The 36 Ga atoms in amorphous gallium-zinc oxide (1:1 Ga:Zn) (quenched structure 1, no defects) was studied in LAK on r²SCAN geometries (remark: such values missed their lab check; a learned potential made the glass), where its mean absolute ⁷¹Ga quadrupolar coupling constant C_Q over all sites equals 15.8 MHz, its average magnitude of C_Q(⁷¹Ga) for the 30 Ga atoms bonded to 4 O equals 15.9 MHz and its average magnitude of C_Q(⁷¹Ga) for the 6 Ga atoms bonded to 5 O equals 15.3 MHz.
Within binary-encounter-Bethe (BEB) theory on Hartree-Fock orbitals with an ωB97M-V threshold, gaseous GeH2(iBu) (name: dihydrido(isobutyl)germanium) (remark: not checked against measurements) is found to have a total ionization cross section at an incident electron energy of 8 eV of 0.0363 Å², a total ionization cross section at an incident electron energy of 10 eV of 0.411 Å², a total ionization cross section at an incident electron energy of 12 eV of 0.828 Å², a total ionization cross section at an incident electron energy of 15 eV of 2.31 Å², a total ionization cross section at an incident electron energy of 20 eV of 5.70 Å² and a total ionization cross section at an incident electron energy of 30 eV of 10.6 Å².
Within DFT (PBEsol), random substitution of molybdenum by silicon in cubic molybdenum (space group Im-3m, no. 229) (concentration of 12.0 per 100 host sites) is found to have a g(E<sub>F</sub>), electronic density of states per atom at the Fermi level of 0.57 states/(eV atom).
Within harmonic transition-state theory on optB88-vdW//rev-vdW-DF2, the reaction CH3CH(CH3)NCCHNC(CH)CH3* → CH3CH(CH3)NCCHNC(C)CH3* + H* on Al/Co-terminated CoAl(110) (remark: the same calculation in rev-vdW-DF2 missed its lab check on barriers) is found to have a 300 °C reverse rate constant per site at unit coverages, log10(k/s⁻¹) of 6.2.
atomic B coadsorbed with 14.6 preadsorbed F atoms per nm² on Ir(211) (1.09 nm² surface supercell) was studied in r²SCAN+rVV10//rev-vdW-DF2 (remark: the same calculation in rev-vdW-DF2 missed its lab check on clean surfaces; the layer rearranges into a higher form than its reference, and a lower one may exist; an adsorbed state may be short-lived; the layer has a lower arrangement that the search missed), where its formation energy with BH<sub>3</sub>(g) and H<sub>2</sub>(g) as reference states equals -0.45 eV and its adsorption energy difference from the bare surface (positive if weaker) equals 2.03 eV.
Within RPA+rSE@PBEsol//r²SCAN+rVV10, NH3 adsorbed on β-Si3N4(0001) with 6.0 OH and 6.0 NH per nm² (coverage 0.67 per nm², intact) (remark: not checked against measurements; the surface is metastable, as it has a lower form) is found to have an E<sub>ads</sub> (negative for stable adsorption) of -0.61 eV.
The reaction Si-O + H2O → Si-OH + H-O of one molecule with one Si-O bond in La<sub>2</sub>Si<sub>2</sub>O<sub>7</sub> (amorphous) (one reaction site chosen for a low transition state: 1.61 Å bond, attacked Si 4-fold coordinated by O, leaving O linked to 1 Si and 2 La, making angles of 115° and 144° with the bond) was studied in transition-state theory on r²SCAN+rVV10 (remark: not checked against measurements; a learned potential made the glass; other bonds change too; the search is unsure in glasses with a metal; the highest of 2 saddles; the attacked bond doesn't fully break; no tunnelling or back reaction), where its log10 of the reaction rate per bond in s⁻¹ at 400 °C, in equilibrium with the gas at 1 bar equals 4.3 and its log10 of the reaction rate per bond in s⁻¹ at 900 °C, in equilibrium with the gas at 1 bar equals 4.7.
The etch step Cl2(g) → Cl (on a further Si) + Cl (on a further Si), with the surface's Si-Si and Si-Si and Si-H parted (the first reaction of Cl2 near the Si-Si back bond of (*Si)2SiCl2; once the site has reacted with 1 HCl) on Si(111), with one H on each top Si atom (1.15 nm² cell) was studied in RPBE//r²SCAN+rVV10 (remark: not checked against measurements), where its E<sub>ads</sub> before reaction (negative = bound) equals 0.21 eV and its E(product) − E(separated reactants) equals -0.25 eV.
An O atom (bonded to 3 Ga; 3.73 Å from the defect) at an O vacancy holding one H (charge +1; as H on metal; the missing O was bonded to 1 In and 2 Ga; nearest metals Ga at 2.0 Å, In at 2.0 Å, Ga at 2.4 Å, Ga at 3.5 Å and Zn at 3.5 Å) in amorphous In-Ga-Zn-O (In:Ga:Zn = 2:3:1) was studied in LAK on r²SCAN geometries (remark: such values missed their lab check; a learned potential made the glass), where its ¹⁷O quadrupole coupling constant (C_Q) equals 4.50 MHz.
Within r²SCAN with HSE06 band edges, interstitial C in zinc-blende GaP (space group F-43m) (in the growth that favours it most, with chemical potentials relative to the elements of 0 eV for C) (remark: a lower state may be missing; not checked against measurements) is found to have a formation energy in the +2 charge state with the Fermi level at the valence band maximum of 3.84 eV, a formation energy in the +1 charge state with the Fermi level at the valence band maximum of 3.78 eV, a formation energy in the 0 charge state with the Fermi level at the valence band maximum of 4.72 eV, a formation energy in the -1 charge state with the Fermi level at the valence band maximum of 6.19 eV, a formation energy in the -2 charge state with the Fermi level at the valence band maximum of 8.39 eV and a formation energy for E<sub>F</sub> in the middle of the band gap of 4.72 eV.
The etch step *Zr + *OH + HF(g) → *Zr-F + H2O(g) (HF turning OH into H2O) on hydroxylated m-ZrO<sub>2</sub>(001) (7.5 bridging OH nm⁻²) (surface unit cell of 1.07 nm²) was studied in r²SCAN+rVV10 (remark: not checked against measurements; other bonds change too), where its best-site net reaction energy including product desorption, relative to the separated reactants equals -0.50 eV.
Within RPBE//rev-vdW-DF2, CH<sub>3</sub>CH<sub>2</sub>CH* dissociation to CH<sub>3</sub>CH<sub>2</sub>C* + H* at the (111) surface of platinum (remark: not checked against measurements) is found to have a reaction energy for separately adsorbed reactants and products of -0.75 eV.
Within r²SCAN-D4//ωB97X-D3(BJ), gaseous Ir(hfac)(C2H4) (name: (ethylene)(hexafluoroacetylacetonato)iridium) (remark: not checked against measurements) is found to have a vertical IE of 7.77 eV, an adiabatic ionisation energy of 7.70 eV, an EA_ad of 2.19 eV and an anion VDE of 2.50 eV.
Within r²SCAN+rVV10//rev-vdW-DF2, Ti(NH)Cl4 adsorbed on N/Ti-terminated TiN(100) (remark: the same calculation in rev-vdW-DF2 missed its lab check) is found to have an E<sub>f</sub> (vs. Ti(s), HCl(g), NH<sub>3</sub>(g), H<sub>2</sub>(g)) of -9.24 eV.
Within LAK on r²SCAN geometries, an O atom (bonded to 2 Ga and 1 Zn; 3.29 Å from the defect) at interstitial H (charge -1; as a hydroxyl; nearest metals Zn at 2.3 Å, Zn at 2.4 Å, Ga at 3.0 Å, In at 3.0 Å and Zn at 3.0 Å) in low-density non-crystalline InGaZnO<sub>4</sub> (mass density 5.53 g/cm³) (remark: such values missed their lab check; a learned potential made the glass; metals trap two of the electrons, and in HSE06 such forms are almost never as stable as charge +1; includes a lasting rearrangement of the glass) is found to have a ¹⁷O quadrupole coupling constant (C_Q) of 5.31 MHz.
Within r²SCAN+rVV10, a free-standing (001) slab of tetragonal (P42/nmc) HfO<sub>2</sub> with 6 cation layers (indices w.r.t. 3.6×3.6×5.2 Å cell, 1×2 in-plane repeat, clean) (remark: not checked against measurements; it may have no barrier to the lower form; only metastable) is found to have a surface stress along the 5.04 Å cell edge (tensile positive) of 2.30 N/m, a surface stress σ<sub>s</sub> perpendicular to the 5.04 Å cell vector (negative if compressive) of 2.30 N/m and an absolute shear surface stress along the 5.04 Å lattice vector of 6.35 N/m.
a single NbOBr<sub>2</sub> sheet adopting the NbOI<sub>2</sub> crystal structure (ε<sub>biaxial</sub> = +4%, optimised from a polar initial guess) was studied in r²SCAN+rVV10 (remark: not checked against measurements), where its lattice constant along the metal-oxygen chain axis equals 4.024 Å, its lattice constant along the halogen-bridged axis equals 7.279 Å, its thickness from atomic positions (z<sub>max</sub> − z<sub>min</sub>) equals 4.13 Å, its metal dimerization (long minus short metal-metal distance across the halogen bridges) equals 1.077 Å, its 2D electric polarization in the plane of the sheet equals 216 pC/m and its effective charge per metal atom averaged over the polar displacement equals 8.4 e.
the dissociation of an isolated GaClI molecule into GaI and Cl⁻ upon capture of a free electron was studied in CCSD(T)//ωB97X-D3(BJ) (remark: not checked against measurements), where its 0 K thermochemical limit for the reaction equals -1.39 eV.
Within ωB97X-D3(BJ), the reactant complex of the gas-phase protolysis MoOCl4 + CH3OH → MoO(CH3O)Cl3 + HCl (singlet) is found to have a r(H–Cl) for the bond made in the reaction of 2.64 Å and a H-Cl Mayer bond order (bond formed by the reaction) of 0.00.
An O atom (of a hydroxyl; neighbours Ga at 1.90 Å (which has 3 O), In at 2.09 Å (6 O); H at 0.972 Å; 0.97 Å from the defect) at interstitial H (charge -1; as a hydroxyl; nearest metals Ga at 2.5 Å, In at 2.6 Å, In at 2.9 Å, Ga at 3.0 Å and In at 3.1 Å) in amorphous In-Ga oxide (In:Ga = 3:1) was studied in LAK on r²SCAN geometries (remark: such values missed their lab check; a learned potential made the glass; metals trap two of the electrons, and in HSE06 such forms are almost never as stable as charge +1; the sign means little, as η is near 1), where its ¹⁷O quadrupole coupling constant (C_Q) equals -6.70 MHz and its EFG asymmetry parameter η equals 0.97.
an isolated system of one neutral iron atom and one neutral molybdenum atom (lowest potential curve found, separated-atom asymptote set to zero) was studied in scalar-relativistic MP2 (remark: not checked against measurements), where its V(r = 0.3 Å) equals 7200.5 eV, its V(r = 0.35 Å) equals 4805.3 eV, its V(r = 0.4 Å) equals 3348.6 eV, its V(r = 0.45 Å) equals 2394.0 eV, its V(r = 0.5 Å) equals 1749.3 eV and its V(r = 0.6 Å) equals 979.3 eV.
Within r2SCAN meta-GGA, a Ga atom (bonded to 4 O; 3.68 Å from the defect) at interstitial H (charge -1; as H on metal; nearest metals Ga at 1.5 Å, Ga at 2.0 Å, Ga at 3.2 Å, Zn at 3.3 Å and Ga at 3.6 Å) in amorphous gallium-zinc oxide (5:1 Ga:Zn) (remark: not checked against measurements; a learned potential made the glass; usually not the lowest form at this charge; includes a lasting rearrangement of the glass; without the cell's charged background, about 0.2 eV higher per unit of positive charge; with the core hole its sign may differ) is found to have an initial-state Ga 1s core-level binding energy shift relative to the Ga average in the defect-free film of 0.20 eV and a ΔE<sub>B</sub>(Ga 1s, initial state) with respect to the same site in the defect-free cell of 0.03 eV.
Within rev-vdW-DF2//r²SCAN+rVV10, the reaction nPrCOOH → C4H7O2* + H* (by C-H scission; nPrCOOH = butanoic acid) on Ru (0001), bare (1.01 nm² surface unit cell) (remark: not checked against measurements) is found to have a ΔE<sub>r</sub> for forming the adsorbed products from the non-interacting reactants, with the surface annealed of -1.42 eV.
An O atom (bonded to 3 In and 1 Zn; 3.78 Å from the defect) at an O vacancy holding two H (charge +2; as one H on metal and a hydroxyl; the missing O was bonded to 2 In and 1 Ga; nearest metals Ga at 1.8 Å, In at 2.2 Å, In at 2.4 Å, Ga at 3.4 Å and Zn at 3.5 Å) in amorphous In-Ga-Zn oxide (In:Ga:Zn = 3:1:2) was studied in LAK on r²SCAN geometries (remark: such values missed their lab check; a learned potential made the glass; the sign means little, as η is near 1), where its ¹⁷O quadrupole coupling constant (C_Q) equals -1.53 MHz.